Computed values

Formula	Symmetry	Theory	Atomic volume [Å^3/atom]
Fe2CoPt	Pmmm	GGA-PBEsol	12
MgCdZn2O4	P3m1	GGA-PBEsol	13